crystal	space group	functional	remark	net spin moment [Bohr magnetons per atom]
BaMgGe	P4/nmm	DFT-r2SCAN	-	0.00
ordered Sr0.5Ca0.5CoN	P4/mmm	DFT-r2SCAN	-	0.00
barium monoxide	P63/mmc	DFT-r2SCAN	-	0.00
sphene (calcium titanium silicate)	C2/c	r2SCAN+rVV10	-	0.00
NiSc3H4	P4/mmm	DFT-r2SCAN	-	0.00
hexagonal vanadium disilicide	-	DFT-r2SCAN	the magnetic order is undecided	0.06
BSb3N	P-3	DFT-r2SCAN	-	0.00
PtSiS	P213	r2SCANh	-	0.00
TiZnGe	Cmcm	DFT-r2SCAN	the magnetic order is undecided	0.10
Nb2ZnTl4O8	C2/m	DFT-HSE06	-	0.00
stannite-type CCdTS	-	r2SCAN+rVV10	-	0.00
NiCo3Fe4	Im-3m	DFT-r2SCAN	-	2.29
Nb5ScC6	P4/mmm	DFT-r2SCAN	-	0.00
TaMn3O8	P1	DFT-HSE06	the magnetic order is undecided	0.17
Ta4MoC4	I4/m	DFT-r2SCAN	-	0.00
Mn2Fe3Ge3	Cmcm	DFT-r2SCAN	the magnetic order is undecided	1.64
Ir3Ba2Si5	Ibam	DFT-r2SCAN	-	0.00
Zr2CN	P4/mmm	DFT-r2SCAN	-	0.00
ordered Hf0.75Ti0.25N	I4/mmm	DFT-PBEsol	-	0.00
C15 Ir2La	-	DFT-r2SCAN	-	0.00
Y2SiO7C	P-1	DFT-r2SCAN	-	0.00
CuTiSiTe	P4/nmm	DFT-r2SCAN	-	0.00
TiNiTl2O6	P21/c	r2SCANh	-	0.00
Ga5CuHf2	P4/mmm	DFT-r2SCAN	-	0.00